Calculated properties

We ran HSE06+D3(BJ) on Sb at the Sn position in NbSnS2Se2 (P-3m1, #164) (on 1 of 4 sublattice sites) and found that its ΔE_sub is 1.5 eV.
When C at the B position in W3B2 (P4/mbm, #127) (on 1 of 12 sublattice sites) is calculated with HSE06 hybrid DFT, the ΔE_sub is 2.5 eV.
When Cu at the Co position in SrVCoP2 (I-4m2, #119) (on 1 of 5 sublattice sites) is calculated with MACE-MPA-0 (machine-learned potential), the ΔE_sub is 0.5 eV.
We ran rVV10 on Sn substituting for Bi (site 3 of 4) in BiBr (P-1) (1 in 16) (remark: doubtful) and found that its ΔE_sub is 0.7 eV.
We ran PET-OMAD-S+D3(BJ) (machine-learned potential) on Y at the Ba position in Ba2LaTaO6 (R-3, #148) (on 1 of 8 sublattice sites) and found that its ΔE_sub is -0.5 eV.
We ran r2SCAN+rVV10 on Co at the Cu position in BaCu2O2 (I4_1/amd, #141) (on 1 of 12 sublattice sites) and found that its ΔE_sub is 0.3 eV.
We ran r2SCAN meta-GGA on Cu at the Ni position in ZrNiBi (F-43m, #216) (on 1 of 8 sublattice sites) and found that its ΔE_sub is 1.4 eV.
We ran DFT (PBEsol) on Bi at the Si position (site 4 of 7) in Si7C3 (Cm, #8) (on 1 of 21 sublattice sites) and found that its ΔE_sub is 1.9 eV.
We ran TM on S at the Br position in PdSe6Br2 (P-1, #2) (on 1 of 6 sublattice sites) (remark: doubtful: it includes the strain energy of another functional's geometry) and found that its ΔE_sub is 1.1 eV.
We ran TM on Pt at the Mo position in Mo2GaC MAX phase (P6_3/mmc, #194) (on 1 of 16 sublattice sites) (remark: doubtful: it includes the strain energy of another functional's geometry) and found that its ΔE_sub is 1.0 eV.
When Mn at the Cu position (site 2 of 2) in enargite-type Cu3PSe4 (on 1 of 12 sublattice sites) is calculated with DFT (PBEsol), the ΔE_sub is 0.5 eV.
When Ga substituting for In in Mg4Ag3In (P4/mmm) (1 in 4) is calculated with DFT-LDA (remark: doubtful: it includes the strain energy of another functional's geometry), the ΔE_sub is 0.0 eV.
We ran HSE06 hybrid DFT on Se substituting for Ge in Ni2GeO4 (Fd-3m) (1 in 8) and found that its ΔE_sub is 5.6 eV.
We ran PET-OMat-S (machine-learned potential) on Si at the Ga position in ScTaGa (P4/nmm, #129) (on 1 of 8 sublattice sites) and found that its ΔE_sub is -0.7 eV.
We ran DFT-LDA on Sb at the As position in YPdAs (P4/nmm, #129) (on 1 of 8 sublattice sites) (remark: doubtful: it includes the strain energy of another functional's geometry) and found that its ΔE_sub is 0.6 eV.
When Sb substituting for Si in Ba3Ga3Si2NbO14 (P321) (1 in 4) is calculated with r2SCAN+rVV10, the ΔE_sub is 7.3 eV.